Calculated properties

| crystal | space group | system | method | remark | activation energy for migration along [001] neglecting zero-point energy [eV] | [001] migration barrier ΔE_mig including zero-point vibrational energy (ZPVE) [eV] |
|---|---|---|---|---|---|---|
| N₆Ta₅ | P6₃/mcm | diffusion of interstitial F | r2SCAN meta-GGA | not checked against measurements; the real crystal is probably full of vacancies, unlike this ideal one | 2.44 | 2.47 |